{"compound": "SnAs2Te4", "space_group": "C2/m", "method": "HSE06", "computed E_g [eV]": 0.4}
{"compound": "(0 1 0) PdK2S2 surface", "space_group": "Cmc21", "system": "11.5 Å slab", "method": "HSE06", "computed E_g [eV]": 1.3}
{"compound": "ZnMgSr", "system": "(001)-cut slab, ~8 Å thick, indexed on the ordered crystal's axes, outermost Sr replaced by Eu", "method": "optPBE-vdW", "computed E_g [eV]": 0.0}
{"compound": "(1 0 0) Pt2LaB2C surface", "space_group": "I4/mmm", "system": "5.8 Å slab", "method": "HSE06", "computed E_g [eV]": 0.0, "lab value": "bulk Pt2LaB2C (LuNi2B2C type, I4/mmm): band gap 0 eV (a metal, no gap)"}
{"compound": "(0 0 1) Mn4HfAs2 surface", "space_group": "P42/mnm", "system": "9.4 Å slab", "method": "PBEsol", "remark": "doubtful", "computed E_g [eV]": 0.0}
{"compound": "(0 1 0) Zn2Hg2S3Se surface", "space_group": "Cm", "system": "10.0 Å slab", "method": "WC", "computed E_g [eV]": 1.5}
{"compound": "(1 1 0) Nb6CP2 surface", "space_group": "C2/m", "system": "9.5 Å slab", "method": "r2SCAN", "computed E_g [eV]": 0.0}
{"compound": "MgCo5Ga4", "space_group": "P4/mmm", "method": "HISS", "computed E_g [eV]": 0.0}